First-principles data

CrCu2Se4 [#121], sheet, 1L nanosheet / rVV10 / E_vac − E_VBM: 5.00 eV
vysotskite (PdS) [#84], point defect Cu_Pd (site 2 of 3), 1 out of 16 / r2SCAN / cell parameter a: 6.462 Å / lattice constant c: 6.643 Å / average of the 4 shortest interatomic distances from the doping site: 2.327 Å / relative variation of the volume per atom: -0.254 %
La2MoO6 [#142], point defect Ru_Mo, 1 out of 4 / WC (remark: doubtful: it includes the strain energy of another functional's geometry) / substitution energy: 5.58 eV
ordered Sn0.8Ge0.2SSe, neutral point defect Se_S (site 4 of 5) in a sheet, supercell of 30 atoms / N12 (remark: doubtful) / E_vac − E_VBM: 6.12 eV